Compound; Space group; Case; Method; Remark; Result
tetragonal (P42/nmc) ZrO2 with Sc on 6.25% of the cation sites and compensating vacancies on 1.56% of the O sites; -; clamped to the polar phase's (111) plane at -3% biaxial strain, in its own lowest orientation, one quasi-random Zr30Sc2O63 cell; r²SCAN+rVV10; the tetragonal cell is distorted, and is tetragonal only on average; "average Bader charge of Sc 2.12 e; average Bader charge of Zr 2.68 e; average Bader charge of O -1.35 e"
In₂O₃ in the amorphous phase; -; O atom (bonded to 4 In at 2.14 to 2.36 Å), quenched structure 1, no defects; LAK on r²SCAN geometries; "such values missed their lab check; a learned potential made the glass"; ¹⁷O QCC (C_Q) -2.40 MHz
clean (0001) face of Al₂O₃ in the alpha phase; -; "Ta atom (in C8H24N4Ta; bonded to 4 N, and to O of the surface) of reacted Ta(NMe2)5 (split into C8H24N4Ta (on Al and O) and C2H6N (on Al)), adsorbed at an areal density of 0.73/nm²"; r²SCAN ΔSCF on r²SCAN+rVV10 geometries; "not checked against measurements; other products may be lower; less sure, as electrons probably drifted into a level that the hole pulls down; less sure for a transition metal in a compound"; "core-level Ta 4f7/2 binding-energy shift (relative to Ta bonded to 5 N in gaseous Ta(NMe2)5) 1.52 eV; final-state (screening) part of the Ta 4f7/2 shift (relative to Ta bonded to 5 N in gaseous Ta(NMe2)5) -0.93 eV"
Si0.5Ge0.5(100), with OH on each dimer's Si and H on its Ge, on alternate sides of the row; -; "surface Ge atom (bonded to H and 2 Ge, and to C of the adsorbate; 1.4 Å below the adsorbate-free surface's top heavy atom) beside reacted acetic acid (inserted into a surface Ge-Si bond), coverage 0.82 per nm²"; HSE06 ΔSCF on r²SCAN+rVV10 geometries; "one random arrangement of the alloy; a 3p hole stands in for the 3d one; other products may be lower"; "Ge 3d5/2 BE (vs. E_vac of the adsorbate-free surface, one-point calibration to experiment) 33.96 eV; Ge 3d5/2 binding energy shift relative to the substrate peak 0.53 eV"
gas-phase dissociation Si(CH2SiMe3)(OMe)3 → Si(CH2SiMe3)(OMe)2 + OCH3; -; -; r²SCAN-D4//ωB97X-D3(BJ); not checked against measurements; bond dissociation energy D_0 4.87 eV
atomic Cl on the mixed N/Ti-terminated TiN(100) surface; -; -; rev-vdW-DF2; this method missed its lab check on binding energies; "adsorption Gibbs free energy ΔG_ads(T, p) at T = 200 °C and p = 10 Pa, harmonic approximation -2.99 eV; adsorption Gibbs free energy ΔG_ads(T, p) at T = 300 °C and p = 10 Pa, harmonic approximation -2.78 eV; adsorption Gibbs free energy ΔG_ads(T, p) at T = 400 °C and p = 10 Pa, harmonic approximation -2.58 eV"
wurtzite InN; P63mc; La on In's site; r2SCAN meta-GGA; -; net atomic charge of La from Bader analysis, defect charge state 0 1.87 e
Pca2_1 HfO₂ (011) slab in vacuum (8 cation layers); -; c-axis polarization, NH-for-O substitution on both sides of the slab (3 per side, cell area 37 Å²); HSE06 on r²SCAN+rVV10 geometries; "not checked against measurements; sensitive to the arrangement of H"; vacuum level difference between the polar faces (positive minus negative) -1.38 eV
second intermediate in the aqueous cleavage of the Si-N bond of Si(NHSiH3)2(NH2)-NH2 (a cluster model of silicon nitride) by water (helped by H2PO4⁻); -; "3 further explicit waters, etchant at 1 mol/L, associative path; at this point: adduct"; B3LYP-D4/C-PCM; -; "r(Si–N_leaving) 1.963 Å; length of the new Si-O bond 1.662 Å; angle between the newly formed bond and the leaving-group bond 89 degrees"
wurtzite ZnO; P6₃mc; V_O–Hᵢ center, overall spin moment 0 μB when the defect charge is +3, 1 μB when it is +2, metastable arrangement when it is +3; r2SCAN meta-GGA; "one charge is never the lowest (negative U); the pair isn't bound at some charges; one vibration describes it poorly; such values missed their lab check"; "Huang–Rhys factor in charge state +3, starting from the geometry of charge state +2 75; effective harmonic phonon energy of the q = +3 potential energy curve in the +3/+2 configuration coordinate diagram 12 meV; effective harmonic phonon energy of the q = +2 potential energy curve in the +3/+2 configuration coordinate diagram 14 meV"
aqueous W-O scission with H₃PO₄ as the etching species (WO₂(OH)-OWO₂OH cluster for WO₃); -; 1 M etchant, 3 more waters treated explicitly, bond from the metal to the incoming group forms first; r²SCAN-D4/SMD//B3LYP-D4; "this method missed its lab check; the change with temperature is unreliable; rough, as its top isn't a saddle; the metal has fewer neighbors than in many solids, so may react far more easily than its film; the metal may hold too few waters; ωB97M-V's barriers on metals are below measured ones; forms with a further bridge, which can be much lower, were left out"; "log10 of the per-bond transition state theory rate in s⁻¹ at 80 °C in 1 M etchant 7.7; log10 of the per-bond transition state theory rate in s⁻¹ at 160 °C in 1 M etchant 8.6"
InGaZnO₄ in the amorphous phase; -; "O atom (neighbours Ga at 1.86 Å (which has 4 O), Ga at 1.88 Å (4 O), Zn at 1.98 Å (4 O); 2.56 Å from the defect) at interstitial H (charge -1; as H on metal; nearest metals Ga at 1.6 Å, Ga at 2.1 Å, Zn at 3.3 Å, In at 3.3 Å and Ga at 3.3 Å)"; LAK on r²SCAN geometries; "such values missed their lab check; a learned potential made the glass; usually not the lowest form at this charge; the sign means little, as η is near 1"; "¹⁷O QCC (C_Q) 4.87 MHz; asymmetry η_Q of the quadrupole coupling tensor 0.91"